Calculations on trigonal KScSe$_{2}$ [P$\bar{3}$m1] with optB88-vdW yield an enthalpy of formation of -1.71 eV/atom.
With HSE06+BSE, we obtain for cubic C [Fd$\bar{3}$m] (+2.4% axial strain in the [111] direction) a 589 nm refractive index with excitonic contributions included of 2.527. Experimentally, unstrained C (diamond, Fd-3m) has a refractive index of 2.42 (at 514.5 nm).
With r2SCAN, we obtain for tetragonal Au$_{4}$In$_{2}$Sn$_{3}$BiSb$_{2}$ [I$\bar{4}$2m] (remark: without LO-TO splitting) a maximum zone-center phonon frequency (no LO-TO splitting) of 140 1/cm.
With HSE06, we obtain for orthorhombic BaAg$_{2}$P$_{4}$ [Fddd] a volume per atom of 23.2 A^3/atom.
Calculations on orthorhombic La$_{4}$Se$_{3}$SF$_{4}$ [Fmm2] with HSE06 (remark: doubtful: it includes the strain energy of another functional's geometry) yield an energy of mixing ΔE$_{mix}$ (reference states: LaSF and LaSeF, both in space group P$\bar{6}$m2) of 4.790 meV atom⁻¹.
Calculations on K2NiF4-type Ca$_{2}$SiO$_{4}$ (+2% biaxial strain parallel to (100)) with PBEsol yield a theoretical band gap of 4.21 eV.
With MACE-MPA-0 (machine-learned potential), we obtain for tetragonal BSi$_{2}$As [I$\bar{4}$2d] (remark: without LO-TO splitting) a maximum zone-center phonon frequency (no LO-TO splitting) of 426 1/cm.
With MACE-MPA-0 (machine-learned potential), we obtain for hexagonal SrCdOSe [P6$_{3}$mc] a minimum optical phonon frequency ω$_{min}$ at the Γ point (imaginary modes negative) of 37.58 1/cm.
Calculations on monoclinic W$_{2}$Ta$_{3}$ [C2/m] (in the unit cell of Nb$_{2}$Ta$_{3}$) with OFR2 yield a density of states within about 0.2 eV of the Fermi energy of 0.914 states/eV per atom.
With PET-MAD-S 1.6 (machine-learned potential), we obtain for Ti6AgAu [Pm-3] a bulk modulus of 125 GPa.
Calculations on trigonal CsAgHfF$_{6}$ [P312] ([1$\bar{1}$00], [11$\bar{2}$0] shear strain component = +4.5%) with r2SCAN yield a ΔE vs. the undeformed cell of 0.408 meV atom⁻¹ and a tangential stress of 0.143 GPa.
With HSEsol, we obtain for ZrMoS3Te [P3m1] (at 4 GPa) a net magnetic moment μ of 0.14 μ_B/atom.